First-principles data

With LAK on r2SCAN+rVV10 geometries, we obtain for 2H-MoTe2 (space group P63/mmc) with Nb replacing 2% of the Mo atoms (2.6×10²⁰ cm⁻³) (bulk layered structure, periodically repeated neutral impurities, r2SCAN+rVV10 lattice of the pure host, spin-orbit coupling not included) (remark: not checked against measurements; the sampled k-points may miss some valleys) a hole Fermi energy measured down from the top of the valence band of 0.070 eV and a height of the conduction-band minimum (CBM) above the Fermi energy of 0.995 eV.